DFT results

With transition-state theory on ωB97M-V//r2SCAN+rVV10, we obtain for MoO2Cl2 adsorbed on a full inhibitor layer of (diethylamino)trimethylsilane (bound by SiMe3(NEt2) + H* → SiC3H9* + C4H11N; 2.8 per nm²), less one molecule per cell, on amorphous SiO2 with 4.1 OH per nm² (1.45 nm² cell) (remark: not checked against measurements; one patch of a glass that a learned potential made; the slab has a lower form; with estimated vibrations) a log10 k_des (k_des in s⁻¹) for desorption of the intact molecule at 250 °C of 11.5 and a log10 k_des (k_des in s⁻¹) for desorption of the intact molecule at 400 °C of 12.8.